With MACE-MPA-0 (machine-learned potential), we obtain for HfZrTiO6 (space group Imm2) a lowest optical phonon frequency at Γ (imaginary shown as negative) of -133.5 cm⁻¹. With PBE, we obtain for gallium(III) phosphide (space group R-3m) (-0.8% biaxial strain parallel to (10-10)) a lowest optical phonon frequency at Γ (imaginary shown as negative) of 69.03 cm⁻¹. With PBE, we obtain for HfAu2 (space group I4/mmm) a lowest optical phonon frequency at Γ (imaginary shown as negative) of 100.5 cm⁻¹. With r2SCAN, we obtain for LaAu (space group Cmcm) ((001) biaxial strain, ε_∥ = +1%, ε_⊥ = 0) a lowest optical phonon frequency at Γ (imaginary shown as negative) of 58.34 cm⁻¹. With PET-MAD-S 1.6 (machine-learned potential), we obtain for TlInBi2 (space group P4/mmm) a lowest optical phonon frequency at Γ (imaginary shown as negative) of 21.43 cm⁻¹. Calculations on Li9Pb4 (space group P63/mmc) with MACE-MPA-0 (machine-learned potential) yield a lowest optical phonon frequency at Γ (imaginary shown as negative) of 14.10 cm⁻¹. With PBEsol, we obtain for ZrTiN2 (space group P4/mmm) (at 3 GPa) a lowest optical phonon frequency at Γ (imaginary shown as negative) of 228.4 cm⁻¹. Calculations on Y2AlBN4 (space group Cm) with PET-OMAD-S (machine-learned potential) yield a lowest optical phonon frequency at Γ (imaginary shown as negative) of -522.2 cm⁻¹. With PBE, we obtain for TaAl (space group P4/mmm) a lowest optical phonon frequency at Γ (imaginary shown as negative) of 208.2 cm⁻¹. Calculations on InAlAsP (space group Pmm2) with PBEsol yield a lowest optical phonon frequency at Γ (imaginary shown as negative) of 76.17 cm⁻¹. With PBE, we obtain for Ca2AuAg (space group Fm-3m) a lowest optical phonon frequency at Γ (imaginary shown as negative) of 48.39 cm⁻¹. With MACE-MPA-0 (machine-learned potential), we obtain for SnSi5C6 (space group R3) a lowest optical phonon frequency at Γ (imaginary shown as negative) of 173.0 cm⁻¹. With MACE-MPA-0 (machine-learned potential), we obtain for Ba3HfZrO7 (space group I4mm) a lowest optical phonon frequency at Γ (imaginary shown as negative) of 59.66 cm⁻¹. Calculations on Ge2SnN4 (space group Pm) with PET-OMat-S (machine-learned potential) yield a lowest optical phonon frequency at Γ (imaginary shown as negative) of 79.32 cm⁻¹. Calculations on HfTiS4 (space group P-3m1) (+1% biaxial strain parallel to (0001)) with PBE+D3(BJ) yield a lowest optical phonon frequency at Γ (imaginary shown as negative) of 29.19 cm⁻¹. With PBE+D4, we obtain for boron nitride (space group F-43m) (uniaxially strained by +3% along [111]) a lowest optical phonon frequency at Γ (imaginary shown as negative) of 951.8 cm⁻¹. With PET-OMat-S (machine-learned potential), we obtain for Nb3SnS8 (space group P-4m2) a lowest optical phonon frequency at Γ (imaginary shown as negative) of -99.95 cm⁻¹. With MACE-MPA-0 (machine-learned potential), we obtain for Na3LiI4 (space group P-43m) a lowest optical phonon frequency at Γ (imaginary shown as negative) of 32.13 cm⁻¹. With PET-MAD-S 1.6 (machine-learned potential), we obtain for ScIrAs (space group P-62m) a lowest optical phonon frequency at Γ (imaginary shown as negative) of 46.43 cm⁻¹. Calculations on Hf2SSe3 (space group P3m1) with MACE-MPA-0+D3(BJ) (machine-learned potential) yield a lowest optical phonon frequency at Γ (imaginary shown as negative) of 23.29 cm⁻¹. Calculations on scandium tantalate (space group Cmc21) with SevenNet-l3i5 (machine-learned potential) yield a lowest optical phonon frequency at Γ (imaginary shown as negative) of 28.20 cm⁻¹. With PBE+SOC, we obtain for a 2D form of Sc2Se2Te (both in-plane lattice constants changed by +3.6%) a lowest optical phonon frequency at Γ (imaginary shown as negative) of 53.34 cm⁻¹. With MEAM (force field), we obtain for Co2Pd (space group P-3m1) (-2% biaxial strain in the (0001) plane) a lowest optical phonon frequency at Γ (imaginary shown as negative) of 150.0 cm⁻¹. With SevenNet-0 (machine-learned potential), we obtain for NaLiSb2F12 (space group R-3m) a lowest optical phonon frequency at Γ (imaginary shown as negative) of -41.65 cm⁻¹. Calculations on half-Heusler TiPtSn (+1.5% biaxial strain parallel to (001)) with PBEsol yield a lowest optical phonon frequency at Γ (imaginary shown as negative) of 178.5 cm⁻¹, a mean high-frequency relative permittivity of 20.31 and a long-wavelength index of refraction (isotropic average) of 4.507. With PBEsol, we obtain for wurtzite gallium(III) nitride (space group P63mc) (+1.5% biaxial strain parallel to (0001)) a lowest optical phonon frequency at Γ (imaginary shown as negative) of 139.8 cm⁻¹, a mean high-frequency relative permittivity of 5.969 and a long-wavelength index of refraction (isotropic average) of 2.443. In experiments on unstrained GaN (hexagonal, P63mc), the electronic permittivity is 5.35 (298 K). In experiments on unstrained GaN (wurtzite, P63mc), the refractive index is 2.33 (visible range). Calculations on NbWS4 (space group P-6m2) with r2SCAN+rVV10 yield a lowest optical phonon frequency at Γ (imaginary shown as negative) of 25.28 cm⁻¹. With PBEsol, we obtain for In3Ag5Se4 (space group Cm) a lowest optical phonon frequency at Γ (imaginary shown as negative) of -34.11 cm⁻¹. With PET-OMat-S (machine-learned potential), we obtain for wurtzite indium(III) nitride (space group P63mc) (uniaxially strained by +1.5% along [1-100]) a lowest optical phonon frequency at Γ (imaginary shown as negative) of 88.01 cm⁻¹. With PBEsol, we obtain for La2ScAlO6 (space group I4/m) a lowest optical phonon frequency at Γ (imaginary shown as negative) of -100.5 cm⁻¹. With PBE+D3(BJ), we obtain for HfZrS4 (space group P-3m1) (at 1 GPa) a lowest optical phonon frequency at Γ (imaginary shown as negative) of 33.67 cm⁻¹ and a mean high-frequency relative permittivity of 10.07. Calculations on TaW2O8 (space group Cmmm) with CHGNet 0.3.0 (machine-learned potential) yield a lowest optical phonon frequency at Γ (imaginary shown as negative) of -134.4 cm⁻¹.